An O atom (neighbours Ga at 1.94 Å (which has 5 O), In at 2.28 Å (6 O), In at 2.33 Å (5 O), Zn at 2.34 Å (5 O), In at 2.43 Å (6 O)) in InGaZnO₄ in the amorphous state (defect-free, quenched sample 6, 1 eV broadening, energy scale calibrated to ZnO's measured peak) was studied in r²SCAN with a full core hole (remark: such values missed their lab check; a learned potential made the glass), where its onset of the O K-edge absorption (where the cross-section reaches 0.25 Mb) equals 531.89 eV, its centroid of the O K-edge absorption (over 528 to 548 eV) equals 537.96 eV, its peak energy of the O K-edge absorption (1st of 3 peaks) equals 533.4 eV, its peak energy of the O K-edge absorption (2nd of 3 peaks) equals 534.9 eV and its peak energy of the O K-edge absorption (3rd of 3 peaks) equals 537.4 eV.
Within LDA, rutile TiO2 with 1 La for Ti and 1 V for Ti in 8 formula units (lowest arrangement found, stress-free, space group P1) (remark: not checked against measurements; the rutile cell is partly reconstructed) is found to have a computed band gap of 2.1 eV.
the reaction SiHCH3* → CH3* + SiH* on Si-terminated hexagonal MoSi2(10-11) was studied in harmonic transition-state theory on optB88-vdW//rev-vdW-DF2 (remark: the same calculation in rev-vdW-DF2 missed its lab check on barriers), where its log10 of the forward rate constant in s⁻¹ (200 °C) equals 1.2, its log10 of the forward rate constant in s⁻¹ (300 °C) equals 3.2, its log10 of the forward rate constant in s⁻¹ (400 °C) equals 4.6 and its log10 of the backward rate constant in s⁻¹ (300 °C, per site at unit coverages) equals 1.5.
Within r²SCAN+rVV10, a capacitor at V = 0 (film: wurtzite AlN (0001), both electrodes: TiC (111) with Ti termination) (8 cation planes thick, rock-salt TiC strained to fit the film, abrupt single-domain model) (remark: not checked against measurements) is found to have an out-of-plane electric field in the film (negative if it opposes the polarization) of 4.7 MV/cm.
Within r²SCAN on HSE06 geometries, the V_{O}–Al_{Sn} pair in tetragonal rutile SnO₂ (charge +2, spin 1/2, about Cs symmetry, nucleus: O with 1 Al at 1.91 Å and 2 Sn at 2.12 to 2.13 Å, 2.63 Å from the atom with the most spin, mean of 2 alike) (remark: in a test radical the isotropic part was over 25% off the all-electron value) is found to have an isotropic ¹⁷O hyperfine coupling a of -13.2 MHz and an axial ¹⁷O hyperfine coupling b (A∥ = a + 2b) of -13.9 MHz.
An O atom (bonded to 1 In, 1 Ga and 1 Zn at 1.81 to 2.14 Å) in In-Ga-Zn oxide (amorphous, 1:1:4 metal atomic ratio) (defect-free, quenched sample 3) was studied in r2SCAN (remark: such values missed their lab check; a learned potential made the glass), where its quadrupole coupling C_Q of ¹⁷O equals 5.13 MHz and its field-gradient asymmetry η equals 0.47.
Within LAK on r²SCAN geometries, an O atom (bonded to 2 In, 1 Ga and 1 Zn; 2.95 Å from the defect) at interstitial H (charge -1; as H on metal; nearest metals In at 1.7 Å, Ga at 2.5 Å, Ga at 2.6 Å, Ga at 3.3 Å and Ga at 3.3 Å) in amorphous In-Ga-Zn oxide (In:Ga:Zn = 2:2:1) (remark: such values missed their lab check; a learned potential made the glass; the structure isn't a minimum in HSE06; usually not the lowest form at this charge) is found to have a quadrupole coupling C_Q of ¹⁷O of -2.97 MHz.
Within PBEsol + Boltzmann transport with a constant mean free path, ScNi₂Si₂ (No. 139) (r2SCAN structure) (remark: the same calculation in r2SCAN missed its lab check) is found to have an apparent carrier density from the size of the mean Hall coefficient at 295 K of 10.0 ×10²² cm⁻³ and a Hall mobility at 295 K per nm of mean free path of 0.687 cm²/(V s).
Within r2SCAN, an ordered alloy with B substituting for 1 of 6 Al atoms in AlN (No. 186) (wurtzite structure, neutral Al5BN6 cell of symmetry P31m, in tension along [0001], other stresses relaxed) (remark: past the peak, where the crystal may have given way) is found to have a strain energy (at 9.1% tensile strain) of 86.9 meV/atom.
Within r²SCAN ΔSCF on r²SCAN+rVV10 geometries, a Ru atom (in C7H9Ru; bonded to 5 C, and to 3 O and Hf of the surface) of the adsorbed product of the step O-H* + Ru(EtCp)2 → O-Ru(EtCp)* + EtCpH on hydroxylated (1̄11) face of monoclinic-phase HfO₂ bearing 2.3 terminal and 2.3 bridging OH groups per square nanometer (coverage 0.76 per nm²) (remark: not checked against measurements; the product may have lower forms; less sure for a transition metal in a compound) is found to have a core-level Ru 3d5/2 binding-energy shift (relative to Ru bonded to 10 C in gaseous Ru(EtCp)2) of 0.30 eV, an initial-state part of the Ru 3d5/2 shift (relative to Ru bonded to 10 C in gaseous Ru(EtCp)2) of 1.25 eV and a final-state (screening) part of the Ru 3d5/2 shift (relative to Ru bonded to 10 C in gaseous Ru(EtCp)2) of -0.95 eV.
An O atom (bonded to 1 In and 2 Ga; 3.45 Å from the defect) at an O vacancy holding two H (charge 0; as two H on metals; the missing O was bonded to 1 Ga and 3 Zn; nearest metals Zn at 1.7 Å, Zn at 1.9 Å, Zn at 1.9 Å, Ga at 2.4 Å and In at 3.5 Å) in In-Ga-Zn oxide (amorphous, 1:2:1 metal atomic ratio) was studied in r2SCAN (remark: not checked against measurements; a learned potential made the glass; includes a lasting rearrangement of the glass; with the core hole its sign may differ), where its initial-state O 1s binding-energy shift (relative to its element's mean in the defect-free film) equals -0.56 eV and its initial-state O 1s binding-energy shift (relative to the same atom without the defect) equals 0.29 eV.
O at the coherent interface of Rh(111) with Ru(0001) (one solute atom per 0.75 nm², matched at 1:1 surface cells, rotated by 0°, Ru strained by -0.6% and -0.6%) was studied in RPBE (remark: the same calculation in r2SCAN missed its lab check; an idealized interface, with no sites tried inside the Ru; the conductor would break within itself first), where its Rice-Wang change in the work of separation per solute atom (negative if embrittling) (solute on the Ru fracture surface) equals -3.83 eV.
Within r2SCAN, a Ga atom (bonded to 4 O; 3.69 Å from the defect) (the higher in shift of 2 such) at an O vacancy holding two H (charge +2; as one H on metal and a hydroxyl; the missing O was bonded to 4 Ga; nearest metals Ga at 1.8 Å, Ga at 2.1 Å, Ga at 2.2 Å, Ga at 2.4 Å and Ga at 3.3 Å) in Ga₂O₃ in the amorphous state (remark: not checked against measurements; a learned potential made the glass; without the cell's charged background, about 0.2 eV higher per unit of positive charge; with the core hole its sign may differ) is found to have an initial-state Ga 1s binding-energy shift (relative to its element's mean in the defect-free film) of 0.18 eV and an initial-state Ga 1s binding-energy shift (relative to the same atom without the defect) of 0.07 eV.
Within r²SCAN+rVV10, the reaction Si-N + HF → Si-F + H-N of one molecule with one Si-N bond in amorphous Si4O5N2 (at one 1.62 Å bond picked for a low transition state, with the attacked Si bonded to 4 N, and the leaving N to 2 Si at an angle of 142° to the bond) (remark: barely checked against measurements; a learned potential made the glass; probably about 0.2 eV too low, to judge by coupled cluster on molecules; the attacked bond doesn't fully break) is found to have a transition-state energy (relative to the free gas and the empty glass) of -0.33 eV and an activation barrier (from the molecule's lowest state beside the bond) of 0.25 eV.
the reaction SiF* → F* + Si* on Mo(110) was studied in rev-vdW-DF2, where its F-Si distance in the transition state (breaking bond) equals 2.20 Å, its magnitude of the transition state's imaginary frequency (rigid slab) equals 205 cm-1, its net Bader charge on the adsorbate in the transition state equals -0.66 e and its zero-point correction to the forward barrier equals -0.03 eV.
Within r²SCAN+rVV10, the etch step (*Si)(*SiH)2SiCl + HCl(g) → (*SiH)2SiCl2 + *SiH (HCl breaking the Si-Si back bond) on (110)-oriented silicon in which every top surface atom carries one H atom (1.25 nm² cell) is found to have a zero-point correction to the activation barrier (from the adsorbed state) of -0.05 eV, a zero-point correction to the transition-state energy (relative to the separated reactants) of -0.03 eV, a zero-point correction to the adsorption energy before reaction of 0.02 eV and a zero-point correction to the reaction energy (from the separated reactants to the product) of 0.06 eV.